Calculated properties

Crystal  Space group  System  Functional  Result
SrCaPd2CuGe3  P1  +1% uniaxial strain along [001]  MACE-MPA-0 (machine-learned potential)  volume per atom 21 A^3/atom
Cd5HgSTe5  Pmm2  -  DFT-HSE06  crystal density 5.916 g/cc; average nearest-neighbour interatomic distance 2.777 Å; unit-cell parameter a 4.570 Å; unit-cell edge length b 4.570 Å; lattice constant c 19.25 Å; avg. NN distance at the Hg site (4 neighbors) 2.831 Å